First-principles data

According to r2SCAN-L, PaCu2Ga2 (I4/mmm) has a volume of 16.9 Å³ per atom.

At the r2SCAN+rVV10 level, V3C2 (Cmcm) shows a volume of 9.6 Å³ per atom.